Computed values

[GGA-PBEsol] Na4MoWO8 (space group F-43m, #216) (remark: doubtful: it includes the strain energy of another functional's geometry): Na2MoO4–Na2WO4 mixing energy (Fd-3m endmembers as reference) = -0.060 meV/atom